First-principles data

MgSiN2 (Pmc21), bands: hse06, direction: fastest, kelvin: 600, field: 100, length: 50; ensemble Monte Carlo (on r2SCAN's valleys corrected by HSE06); Monte Carlo electron mobility along the field at 600 K: 100 cm² V⁻¹ s⁻¹